Computed values

According to transition-state theory on rev-vdW-DF2//r²SCAN+rVV10, the reaction O-H* + HfCpCl3 → O-HfCl3* + CpH (HfCpCl3 = trichloro(cyclopentadienyl)hafnium) at a full inhibitor layer of acetic acid (bound by AcOH + OH* → C2H3O2* + H2O; 6.7 per nm²), less one molecule per cell, on amorphous HfO₂ with 6.7 OH/nm² (cell footprint 1.19 nm², gas pressure set to 10 Pa) (remark: not checked against measurements; a lower path may exist; a surface atom is drawn up, over an unknown barrier; an unconfirmed saddle; one patch of a glass that a learned potential made; the top may be a constrained point on the way into the layer; with estimated vibrations) has an Arrhenius activation energy for reaction from the adsorbed state (250 °C) of 1.82 eV, a lg(k/s⁻¹) for the reaction starting from the adsorbed state, 250 °C of -4.4, a log10 k_r (reverse reaction, k_r in s⁻¹) at 250 °C of 1.4 and a log10 of the reactive sticking coefficient at 250 °C of -13.6.